RhH(PF3)2 adsorbed on RhSi(011) (MnP type, b < a < c setting) with Si termination
functional: rev-vdW-DF2
smallest bond length between Rh of the adsorbate and Si of the surface: 2.33 Å
shortest Rh-Rh bond length at the adsorbate/surface interface: 2.79 Å
smallest bond length between H of the adsorbate and Si of the surface: 1.68 Å
largest Rh-P bond length inside the adsorbate: 2.20 Å
largest F-P bond length inside the adsorbate: 1.59 Å
d(Rh–H) in the adsorbate: 1.79 Å